compound, space group, system, functional, remark, substitution energy [eV]
ordered Mg0.5Cd0.25Zn0.25O, Pm, "point defect Ga(Cd) (site 1 of 2), 1 in 4", r2SCAN+rVV10, doubtful: it includes the strain energy of another functional's geometry, -1.29
ordered Hg0.5Zn0.5S0.75Te0.25, Pm, "point defect P(S) (site 3 of 6), 1 in 12", SevenNet-l3i5 (machine-learned potential), -, 0.76
In3Ga5P8, Amm2, "Sn substituting for P (site 1 of 5), 1 in 16", MACE-MPA-0+D3(BJ) (machine-learned potential), -, 1.31
1T-ZrTe2, P-3m1, "point defect Lu(Zr), 1 in 9", optB88-vdW, doubtful: it includes the strain energy of another functional's geometry, -0.50
NiZrGeAs, P4/nmm, "point defect Co(Ni), 1 in 8", DFT-r2SCAN, -, 0.03
Y2HfO5, C2/c, "Nb substituting for Hf, 1 in 4", DFT-r2SCAN, doubtful, 3.27
GaAlBAs3, Pm, "point defect Se(As) (site 6 of 6), 1 in 24", DFT (LDA), doubtful: it includes the strain energy of another functional's geometry, 0.70
Sr2PdSn3, Fmmm, "point defect Pt(Pd), 1 in 4", N12, doubtful: it includes the strain energy of another functional's geometry, -0.07
Li7TaO6, R3, "point defect Co(Li) (site 1 of 3), 1 in 14", r2SCAN+rVV10, -, 3.69
FeIr5, P4/mmm, "point defect Al(Fe), 1 in 8", DFT-r2SCAN, doubtful, -1.26
Hf4ZrC4, I4/m, "point defect Si(C), 1 in 16", DFT-r2SCAN, -, 3.04
Pb7S6Te, R-3m, "point defect As(Te), 1 in 4", DFT-r2SCAN, -, 1.33